First-principles data

PhSH adsorbed on bare Co(0001) (coverage 1.19 per nm², intact) was studied in rev-vdW-DF2 (remark: the same calculation in r2SCAN+rVV10 missed its lab check; at best metastable, as a reacted form is lower in r2SCAN+rVV10), where its adsorbate binding energy Eb (more negative = stronger binding) equals -2.03 eV.

Within rev-vdW-DF2, an adlayer of cod on Cu(111) (0.9 nm² cell, cod: 1,5-cyclooctadiene) (remark: not checked against measurements; at best metastable in rev-vdW-DF2; a forced packing, past saturation) is found to have an average adsorption energy per adsorbate at a coverage of 4.4 nm⁻² (negative if bound) of 1.55 eV.

Within RPBE ΔSCF on r2SCAN+rVV10 geometries, an I atom (bonded to 3 Ru of the surface) of reacted SiI4 (split into I3Si (on Ru) and I (on Ru)) on Ru(0001)-(1×1)-H with H in all fcc hollows (coverage 0.99 per nm²) (remark: not checked against measurements; other products may be lower) is found to have an I 3d5/2 binding energy plus the adsorbate-free surface's work function minus the 3d5/2 binding energy of I bonded to Si in gaseous SiI4 of -2.02 eV.

Within ωB97M-V/SMD//B3LYP-D4 with 12 explicit outer waters and a learned potential's vibrations, the aqueous conversion of [La(H2O)9]³⁺ (capped square antiprismatic, singlet) to [La(H2O)8]³⁺ (dodecahedral, singlet) (balanced by liquid water) (remark: not checked against measurements; unsure by about 10 kJ/mol) is found to have a standard Gibbs free energy change at 25 °C of 6.0 kJ mol⁻¹.

P on Si's site in ZrSiO4 (I41/amd) was studied in HSE (remark: the host's gap may be too narrow; this method missed its lab check), where its transition level ε(+1/-1) measured from the VBM equals 5.63 eV and its transition level ε(+1/-1) measured down from the CBM equals 0.81 eV.

Within r2SCAN+rVV10, rocksalt MgO ((001) film at +2% biaxial strain, space group I4/mmm) (remark: not checked against measurements) is found to have a VBM O fraction of 0.98, a proportion of the conduction band edge derived from oxygen states of 0.51 and a proportion of the conduction band edge derived from magnesium states of 0.49.

Within r²SCAN, an O atom (bonded to 2 In and 1 Zn at 1.99 to 2.08 Å) in a-In–Ga–Zn–O with cation ratio In:Ga:Zn = 2:1:2 (defect-free, quenched sample 3) (remark: such values missed their lab check; a learned potential made the glass) is found to have an oxygen-17 quadrupolar coupling C_Q of 4.57 MHz and a ηQ of 0.37.

Within rev-vdW-DF2, splitting of Al(CH3)3* into co-products Al(CH3)2* and CH3* on the (321) face of molybdenum (remark: this method puts whole depositions too far uphill) is found to have an energy change of the surface reaction, each species adsorbed on its own of -0.74 eV.

Within PBEsol on r2SCAN+rVV10 geometries, a free-standing (111) film of 5 cation layers cut from cubic P-43m HfO2 (with 1 HF taken up on each face per 44 Å² cell) (remark: not checked against measurements; the film left that phase as it relaxed, and what it became depends on the search; sensitive to the arrangement of H) is found to have a magnitude of the vacuum potential step across the slab of 0.00 eV.

The ligand transfer O* + SOCl2 → O-SOCl* + Cl*, which hands Cl to a top W atom (originally bonded to 5 O) on bare monoclinic WO3(001) (1.08 nm² cell) was studied in rev-vdW-DF2//r2SCAN+rVV10 (remark: not checked against measurements; other bonds change too), where its energy barrier for the back reaction equals 0.47 eV.

Within LC-ωPBE-D3(BJ)/SMD//B3LYP-D4, the breaking of the Si-N bond by H2PO4⁻(aq) in SiN_x modeled as the cluster Si(OH)3-NHSiH3 (3 further explicit waters, etchant at 1 mol/L, associative path) (remark: this method missed its lab check; ωB97M-V's Si-N barriers are far below those from measured etch rates) is found to have a Gibbs free energy barrier at 25 °C (largest rise from the reactants or any preceding minimum) of 58.0 kJ mol⁻¹ and a log10 of the per-bond transition state theory rate in s⁻¹ at 25 °C in 1 M etchant of 2.6.

The reaction Mg(NMe2)* + F* + Ga(NMe2)3(g) → Mg(NMe2)2* + GaF(NMe2)2(g) at a top Mg atom (originally bonded to 5 F) on MgF2 surface with (110) orientation (1.58 nm² cell) was studied in rev-vdW-DF2//r2SCAN+rVV10 (remark: not checked against measurements; a state may be metastable), where its ΔE of ligand uptake equals 1.97 eV.

A hydrogen interstitial defect (H_i) in bixbyite yttrium sesquioxide (charge -1, atom: Y with 6 O at 2.24 to 2.39 Å and 1 H at 2.31 Å, 2.3 Å from the defect) was studied in r2SCAN ΔSCF (remark: such values missed their lab check, which had only other elements), where its Y 3d XPS chemical shift vs. the equivalent site in the defect-free crystal equals -0.31 eV, its Y 3d BE shift referenced to the mean over Y sites in the pristine host equals -0.34 eV, its initial-state term of ΔEB(Y 3d) (defective minus perfect crystal, same site) equals -0.24 eV and its final-state relaxation contribution to the Y 3d BE shift from the perfect-lattice value at the same site equals -0.07 eV.

O-vacancy defect near the interface of an amorphous HfO2 film on amorphous In2O3 (1.3 Å into the amorphous In2O3 from interface 1, total charge +2, reaction: H in the O vacancy + H on a nearby anion → the vacancy + H2) was studied in r²SCAN (remark: one path at one site in one model; the reactants have a lower arrangement; not checked against measurements), where its forward reaction barrier equals 0.49 eV and its reaction energy ΔEr (EFS − EIS) equals 0.27 eV.

A Ga atom (bonded to 4 O at 1.80 to 1.89 Å) (the higher in coupling of 2 such) in InGaZnO4 (amorphous, low density, 5.53 g/cm³) (defect-free, quenched sample 5) was studied in r²SCAN (remark: such values missed their lab check; a learned potential made the glass), where its ⁷¹Ga quadrupole coupling C_Q (eQV_zz/h) equals 24.6 MHz and its ηQ equals 0.38.

Vacancy-mediated migration of silicon in tetragonal dititanium nitride (P42/mnm, tetragonal) (on Ti's site, paired with a vacancy of Ti) was studied in r²SCAN, where its local magnetic moment on Si in the transition state equals 0.0 Bohr magnetons, its relaxation volume at the saddle point equals -2.5 Å3 and its nearest silicon-nitrogen distance at the transition state equals 1.89 Å.